Calculated properties

crystal & case & theory & remark & average defect-induced change in the initial-state O 1s binding energy of the same atoms [eV] \\
\hline
InGaZnO$_4$ in the amorphous phase & 13 O atoms (those within 4 Å of the defect) at an O vacancy (charge +2; the missing O was bonded to 1 In, 2 Ga and 1 Zn; nearest metals Ga at 2.2 Å, Ga at 2.2 Å, In at 2.3 Å, Zn at 2.7 Å and In at 3.3 Å) & r²SCAN & not checked against measurements; a learned potential made the glass; without the cell's charged background, about 0.2 eV higher per unit of positive charge & 0.25 \\